{"compound": "HfZrO4", "space_group": "Pc", "system": "Sr on Hf's site next to W on Hf's site, polar orthorhombic phase, Hf and Zr in alternate (001) planes, charge +1, spin 1/2, about C1 symmetry, nucleus: Zr with 7 O at 2.02 to 2.33 Å, 2.1 Å from the atom with the most spin", "method": "PBEsol on HSE06 geometries", "remark": "this charge is never the stable one; the isotropic part lacks core polarization", "axial ⁹¹Zr hyperfine coupling b (A∥ = a + 2b) [MHz]": 0.66}